r2SCAN+U predicts that Co3NiTl2F12 (C2/m) has an electron effective mass along the b axis of 3.5 m_e.

r2SCAN+rVV10 gives ordered BaTe0.2Se0.8 (Immm) a Pugh ratio (K/G) of 1.72, a longitudinal speed of sound of 3.69 km/s, a shear wave velocity of 2.11 km/s, a Debye-averaged speed of sound of 2.35 km/s, a Debye temperature θ_D of 209 K and an amorphous limit of the lattice thermal conductivity of 0.39 W/(m K).

r2SCAN+U gives V2Co2O7 (C2/m) a net magnetization of 0.0 μB per atom.

HSE predicts that MoO5As (P4/n) has a calculated E_g^dir of 2.85 eV.